Computed values

formula  symmetry  system  method  remark  E_f [eV/atom]
Cu2IrMo2Pt3  Pmm2  -  hybrid DFT (HSE06)  -  -0.1
Co4Al3Si  R3  -  DFT (r2SCAN)  -  -0.4
GaHf2Ni4Zn  P312  -  DFT (r2SCAN)  -  -0.5
GeHf3SiTa  Ama2  -  DFT (r2SCAN)  -  -0.7
CHg3N2Ti9  P-3m1  -  hybrid DFT (HSE06)  -  -0.8
GeSe3Sn3Te  Imma  ordered Imma structure with 50% unlike-atom pairs  SG4  doubtful: it includes the strain energy of another functional's geometry  -0.3
O4TaTi  P21/c  -  DFT (PBEsol)  -  -2.9
MgCd6S7  R3m  -  DFT (r2SCAN)  -  -0.9
BaCuSn2  Cmcm  -  PET-OMat-S (machine-learned potential)  -  -0.5
Co3Ge2Nb  P4/mmm  -  WC  doubtful: it includes the strain energy of another functional's geometry  -0.2
Hf2MoPb  P4/mmm  -  MACE-MPA-0 (machine-learned potential)  -  -0.1
O9Si4Sr  P-6c2  -  TM  -  -2.9
Cd2Pb3Te5  R-3m  -  hybrid DFT (HSE06)  -  -0.4
Al5As3InP3  P3m1  -  MS1  -  -0.6
GaO3Si  P-31m  -  DFT (PBEsol)  -  -2.4
CaSe4V2  Pnma  -  DFT (r2SCAN)  -  -1.3